Computed values

Task: estimate the r2SCAN+rVV10 result for Mg-doped polar orthorhombic Hf<sub>0.5</sub>Zr<sub>0.5</sub>O<sub>2</sub> (Pca2₁) with Mg on 3.12% of cation sites and charge-compensating vacancies on 1.56% of O sites ((111) layer biaxially strained by +1%, one Zr<sub>16</sub>Hf<sub>15</sub>MgO<sub>63</sub> quasirandom cell, no configurational averaging).
Answer: mean q<sub>B</sub>(Mg) 1.77 e, mean q<sub>B</sub>(Hf) 2.73 e, mean q<sub>B</sub>(Zr) 2.69 e and mean q<sub>B</sub>(O) -1.36 e

Q: What does r2SCAN+rVV10 give for monoclinic (P21/c) ZrO2 with Mg on 3.12% of the cation sites and compensating vacancies on 1.56% of the O sites (clamped to the polar phase's (001) plane at +3% biaxial strain, in its own lowest orientation, one quasi-random Zr31MgO63 cell)?
A: The mean q<sub>B</sub>(Mg) is 1.77 e, the mean q<sub>B</sub>(Zr) is 2.68 e and the mean q<sub>B</sub>(O) is -1.35 e.

Task: estimate the r2SCAN+rVV10 result for vacancy-compensated Mg-doped HfO<sub>2</sub> (monoclinic, P21/c) with 3.12% Mg on cation sites and 1.56% vacancies on O sites (ε<sub>xx</sub> = ε<sub>yy</sub> = -1% referred to the polar phase's (111) plane, this phase's own lowest-energy orientation, one SQS realization, Hf<sub>31</sub>MgO<sub>63</sub>) (remark: the monoclinic phase is strongly distorted).
Answer: mean q<sub>B</sub>(Mg) 1.77 e, mean q<sub>B</sub>(Hf) 2.73 e and mean q<sub>B</sub>(O) -1.37 e